compound	space group	functional	remark	result
Li4TeI2	R-3m	a fit to the RPA's screening (on r2SCAN's bands)	-	range-separation parameter of the model dielectric function 1.10 Å⁻¹
Zn-doped (10^19.3 cm⁻³) InAs alloyed with 47% GaAs and grown at 500 °C with an anion share of 1	-	VASP (PBEsol with hybrid band edges)	in holes, at the solubility limit	log10 of the doping limit in cm⁻³ 19.02